DD-RSH-CAM gives a copper substitutional on titanium in tetragonal PbTiO3 [P4mm] (remark: less sure for a partly filled d or f shell; this method missed its lab check) a transition level below conduction band (-2/-3) of 0.48 eV.
DFT (r2SCAN) predicts that Ir at a Σ17(530)[001] STGB of bcc Mo (one solute atom per 0.87 nm²) (remark: only its sign was checked against measurements) has a Rice-Wang change in the work of separation per solute atom (negative if embrittling) (solute at its most stable site on either fracture surface) of 0.23 eV and a change in the work of separation per area (solute at its most stable site on either fracture surface) of 0.04 J/m².
r²SCAN on r²SCAN+rVV10 geometries gives a Cl atom (bonded to B; accepting 2 H bonds from N; one of 3 alike) of intact adsorbed BCl3 on TiN(111) with NH adsorbed at 100% of the lattice positions that the next N atoms would occupy (coverage 1.08 per nm²) (remark: an idealized termination) a Bader charge of Cl (ground state) of -0.71 e, a Bader charge of Cl (with the core hole, counting its charge) of -0.01 e, an adsorbate's gain of Bader electrons with the core hole (which overstates the charge transfer) of 0.30 and a range of the initial-state Cl 2p3/2 shifts over the like atoms (highest less lowest) of 0.15 eV.
DD-PBE0 predicts that hydrogen interstitial defect in amorphous In-Ga-Zn oxide of metal composition In:Ga:Zn = 1:4:1 (174-atom sample no. 6) (remark: a learned potential made the glass; the activation energy is too high, to judge by measurements) has a long-range migration barrier from the deepest site (charge +1) of 1.38 eV.
PBEsol on HSE06 geometries predicts that the complex formed by a titanium substitutional on silicon and a magnesium substitutional on silicon in beta-Si3N4 (charge -1, spin 1/2, about C1 symmetry, nucleus: N with 3 Si at 1.73 to 1.77 Å, 2.85 Å from the atom with the most spin) has an isotropic ¹⁴N hyperfine coupling a of 3.72 MHz, an axial ¹⁴N hyperfine coupling b (A∥ = a + 2b) of 4.87 MHz, a quadrupole coupling eQVzz/h of ¹⁴N of -1.36 MHz and a net spin on the atom (in its Voronoi cell) of 0.092 electrons.
r²SCAN+rVV10 gives La-doped polar orthorhombic HfO2 (Pca2₁) with La on 12.5% of cation sites and charge-compensating vacancies on 3.12% of O sites (clamped to the polar phase's (001) plane at 0% biaxial strain, in its own lowest orientation, one quasi-random Hf28La4O62 cell) an effective coordination number of La of 7.1, a mean bond length of La of 2.423 Å, an effective coordination number of Hf of 6.4, a mean bond length of Hf of 2.124 Å, an effective coordination number of O of 3.2 and a mean bond length of O of 2.137 Å.
DFT (r2SCAN) gives an O atom (neighbours Ga at 1.87 Å (which has 4 O), Zn at 1.89 Å (4 O), In at 2.15 Å (6 O), In at 2.20 Å (6 O); 3.97 Å from the defect) at an O vacancy (charge 0; the missing O was bonded to 1 In and 2 Ga; nearest metals In at 1.3 Å, Ga at 1.8 Å, Ga at 2.4 Å, In at 3.3 Å and Zn at 3.5 Å) in a-In–Ga–Zn–O with cation ratio In:Ga:Zn = 2:3:1 (remark: not checked against measurements; a learned potential made the glass; with the core hole its sign may differ) an initial-state O 1s binding-energy shift (relative to its element's mean in the defect-free film) of 0.26 eV and an initial-state O 1s binding-energy shift (relative to the same atom without the defect) of 0.57 eV.
DFT (r2SCAN) predicts that an O atom (bonded to 1 In and 3 Zn; 3.13 Å from the defect) at interstitial H (charge +1; as a hydroxyl; nearest metals Zn at 2.4 Å, Zn at 2.4 Å, Zn at 2.5 Å, Zn at 2.5 Å and In at 3.0 Å) in amorphous In-Zn-O with In:Zn = 1:3 (remark: not checked against measurements; a learned potential made the glass; includes a lasting rearrangement of the glass; without the cell's charged background, about 0.2 eV higher per unit of positive charge; with the core hole its sign may differ) has an initial-state O 1s binding-energy shift (relative to its element's mean in the defect-free film) of -0.24 eV and an initial-state O 1s binding-energy shift (relative to the same atom without the defect) of 0.07 eV.
B3LYP-D4/C-PCM gives the third intermediate in the aqueous oxidation of the Si-Si bond of SiF3-SiH2SiH3 (a cluster model of silicon) by HO2⁻ (3 further explicit waters, etchant at 1 mol/L, multistep oxidation; at this point: adduct) a Si-Si distance (bond to the leaving group) of 2.361 Å, a Si-O distance (new bond) of 1.770 Å and an angle between the new bond and the bond to the leaving group of 86 degrees.
LAK with a full core hole on r²SCAN geometries predicts that an O atom (neighbours Ga at 1.80 Å (which has 4 O), Ga at 1.81 Å (4 O), Zn at 1.94 Å (4 O); 2.79 Å from the defect) at an O vacancy (charge +2; the missing O was bonded to 2 Ga and 1 Zn; nearest metals Zn at 2.2 Å, Ga at 2.7 Å, Ga at 3.3 Å, Ga at 3.5 Å and Zn at 3.5 Å) in amorphous Ga-Zn-O with Ga:Zn = 2:1 (remark: such values missed their lab check; a learned potential made the glass) has a shift of the onset of the O K-edge absorption (relative to the same atom without the defect) of -0.11 eV and a shift of the centroid of the O K-edge absorption (relative to the same atom without the defect) of 0.03 eV.
hybrid DFT (HSE06) gives the complex formed by a native oxygen interstitial and an yttrium substitutional on lanthanum in hexagonal La2O3 (charge -1, spin 1/2, about Cs symmetry, nucleus: La with 7 O at 2.38 to 2.84 Å, 3.55 Å from the atom with the most spin, mean of 2 alike) (remark: this charge is never the stable one; the isotropic part lacks core polarization) an isotropic ¹³⁹La hyperfine coupling a of -11.4 MHz and an axial ¹³⁹La hyperfine coupling b (A∥ = a + 2b) of 1.25 MHz.
ωB97M-V/SMD//B3LYP-D4 gives the aqueous Si(OH)3-OSi(OH)2F + H3PO4 reaction (Si–O cleavage, SiO2 cluster model) (3 further explicit waters, etchant at 1 mol/L, associative path) (remark: this method missed its lab check) a Gibbs energy barrier at 25 °C (largest rise from the reactants or any minimum reached first) of 72.0 kJ/mol, a log10 of the Eyring rate per bond in s⁻¹ (25 °C, 1 mol/L of etchant) of 0.2 and a log10 of the second-order Eyring rate constant per bond in L mol⁻¹ s⁻¹ (25 °C, dilute limit) of 0.2.
optB88-vdW//rev-vdW-DF2 gives CHNH* dissociation to CH* + NH* on NiAl(100)-Al (remark: the same calculation in rev-vdW-DF2 missed its lab check) an activation barrier from the adsorbed reactant of 1.05 eV.
HSE06 on r²SCAN geometries gives a Ga atom (bonded to 5 O; 3.54 Å from the defect) at interstitial H (charge -1; as a hydroxyl; nearest metals Ga at 2.4 Å, Ga at 2.7 Å, In at 2.7 Å, Ga at 2.8 Å and In at 3.2 Å) in amorphous In-Ga-O with In:Ga = 1:5 (remark: such values missed their lab check; a learned potential made the glass; it may ionize in a larger cell; metals trap two of the electrons, and in HSE06 such forms are almost never as stable as charge +1) a quadrupole coupling C_Q of ⁷¹Ga of 8.4 MHz.
r²SCAN with a full core hole predicts that an O atom (of a hydroxyl; neighbours In at 2.19 Å (which has 6 O), In at 2.23 Å (5 O), In at 2.23 Å (5 O); H at 0.986 Å; 0.99 Å from the defect) at interstitial H (charge +1; as a hydroxyl; nearest metals Zn at 2.3 Å, In at 2.6 Å, In at 2.7 Å, In at 2.7 Å and In at 2.8 Å) in amorphous In-Zn-O with In:Zn = 2:1 (remark: such values missed their lab check; a learned potential made the glass; the structure isn't a minimum in HSE06) has a shift of the onset of the O K-edge absorption (relative to the same atom without the defect) of 1.72 eV and a shift of the centroid of the O K-edge absorption (relative to the same atom without the defect) of 1.00 eV.
HSE06 ΔSCF gives a Zn atom (bonded to 4 O at 1.94 to 2.19 Å; 2.5 Å from the defect's centre; 1.1 Å into the amorphous InGaZn4O7 from the interface) at an O vacancy with added H (charge +3; 1.0 Å into the amorphous HfO2 from the interface) in a stack of amorphous HfO2 on amorphous InGaZn4O7 (remark: atoms' shifts narrowly missed their lab check; one small model of the interface; includes a wider rearrangement of the stack; atoms move off their sites; the passivant doesn't stay bonded at the defect) a core-level Zn 2p binding-energy shift (relative to the mean line inside the amorphous InGaZn4O7 without the defect) of 0.64 eV.
hybrid DFT (HSE06) gives the complex formed by a hafnium substitutional on silicon and a hafnium substitutional on silicon in α-quartz SiO2 (charge +1, spin 1/2, about C1 symmetry, nucleus: Si with 4 O at 1.60 to 1.61 Å, 3.29 Å from the atom with the most spin) (remark: the isotropic part lacks core polarization) an isotropic ²⁹Si hyperfine coupling a of 1.83 MHz and an axial ²⁹Si hyperfine coupling b (A∥ = a + 2b) of -0.42 MHz.
r²SCAN+rVV10//rev-vdW-DF2 gives the reaction HCl* → Cl* + H* on Ru/Si-terminated CsCl-type RuSi(110) precovered with 8.2 Cl per nm² (0.97 nm² cell) (remark: the same calculation in rev-vdW-DF2 missed its lab check on clean surfaces' barriers; the surface itself rearranges; the layer rearranges into a higher form than its reference, and a lower one may exist; the layer rearranges into a lower form than its reference; the layer has a lower arrangement that the search missed; the search may have missed a lower arrangement of the layer) a reverse activation barrier from the separately adsorbed products of 0.50 eV.
rev-vdW-DF2 predicts that the reaction Rh(MeCp)(chd)(g) + 12 O2(g) → Rh(s) + 12 CO2(g) + 15/2 H2(g) (chd: 1,3-cyclohexadiene) (remark: this method missed its lab check, putting depositions too far uphill) has an electronic reaction energy of -47.49 eV, a reaction free energy with each gas at 1 bar (200 °C) of -51.96 eV, a reaction free energy with each gas at 1 bar (300 °C) of -52.69 eV and a reaction free energy with each gas at 1 bar (400 °C) of -53.44 eV.
hybrid DFT (HSE06) gives As_In near the interface of HfO2 on InAs(001) with In termination (0.1 Å into the amorphous HfO2 from interface 2, the lower cation-terminated (001) face of InAs against HfO2, at a site bonded to 2 As + 3 O) (remark: one site in one model; shallow levels aren't counted; includes a wider rearrangement of the stack) a stable charge across the gap of InAs of 0.00 e.
ωB97M-V/SMD//B3LYP-D4 predicts that the reaction in which water breaks the Si-H bond of aqueous SiH2(OH)-H (3 further explicit waters, in pure water, associative path) (remark: this method missed its lab check; in ωB97M-V/SMD it lies below a neighboring minimum, so is no barrier from that side) has a Gibbs energy of the first transition state relative to the separated reactants (Si-O forms and 2 H transfers, 25 °C) of 93.9 kJ/mol.
RPBE ΔSCF on r²SCAN+rVV10 geometries predicts that an N atom (bonded to 2 C and Zr) of intact adsorbed Zr(NEtMe)4 on bare cubic TaN(100), distorted (coverage 0.65 per nm²) (remark: its lab check passed, but had no case like this; the thin slab distorts; the surface is metastable, as it has a lower form; the slab is probably too thin, so it may be 0.4 eV off; the hole is probably overscreened in this small cell; a charge-transfer final state, so the main line may lie higher) has a core-level N 1s binding energy (from the Fermi level, calibrated to one measured line) of 398.72 eV and a core-level N 1s binding-energy shift (relative to the substrate's own line) of 0.27 eV.
r²SCAN on HSE06 geometries predicts that a hydrogen interstitial in Ge (at the measured lattice, charge 0, spin 1/2, about D3d symmetry, nucleus: Ge with 4 Ge at 2.45 Å, 4.02 Å from the atom with the most spin, mean of 12 alike) (remark: this charge is never the stable one; probably depends on the cell's size) has a net spin on the atom (in its Voronoi cell) of 0.003 electrons.
HSE06-D3(BJ) on r²SCAN+rVV10 geometries gives a single H-MoTe2 sheet lying on a polar single sheet of CuBiP2S6 (√3×√3 on 1×1 cells, rotated by 30°, the polar layer strained to fit, as the polar layer's dipole switches from away from H-MoTe2 to toward it) (remark: not checked against measurements) a change in the electrostatic potential step (vacuum above minus below) of 0.632 V.